Simulation summary

Crystal; Symmetry; Case; Method; Vacuum work function [eV]
HfAsTe(0 1 1) slab; Immm, #71; -; r2SCAN+rVV10; 5.01
TcCoSi₄(1 0 2) slab; I4/mcm, #140; spin polarisation off; r2SCAN meta-GGA; 4.90
CaCu₃Ga₂(1 0 0) slab; Cmmm, #65; -; r2SCAN meta-GGA; 3.89
MAB phase Mn₂AlB₂(1 5 1) slab; Cmmm, #65; -; r2SCAN meta-GGA; 4.54
Zr4FePt; I422; (310) surface; r2SCAN meta-GGA; 3.75
Ti3N; R-3c; (10-10) surface; r2SCAN meta-GGA; 3.18
Mg2Co5B4; Pbam; (010) surface; r2SCAN meta-GGA; 4.06
A15 Nb₃Au(2 1 1) slab; -; -; r2SCAN meta-GGA; 4.03
YbIn3; Pm-3m; (111) surface; r2SCAN meta-GGA; 3.84
MnSb3; Im-3; (211) surface; r2SCAN meta-GGA; 4.51
TaRu₃(2 1 1) slab; Pm3̄m, #221; -; r2SCAN meta-GGA; 4.42
YPd5Al2; I4/mmm; (114) surface; r2SCAN+rVV10; 4.51
Tl₂Mn₃Te₆(0 0 1) slab; C2/m, #12; -; r2SCAN meta-GGA; 3.81
B2 ScAu(1 1 1) slab; -; -; r2SCAN meta-GGA; 3.24
YRh4Ge2; Pnma; (211) surface; r2SCAN meta-GGA; 3.98
PdSnAs(1 0 0) slab; P2₁/c, #14; -; r2SCAN meta-GGA; 4.35